Compound, Symmetry, Functional, Result
La4SbO4I(031), "Cmmm, no. 65", r²SCAN+D4, surface energy per unit area 0.91 J/m^2
Mn2ZnAs2, P42/nmc, DFT (r2SCAN), E_form -0.35 eV/atom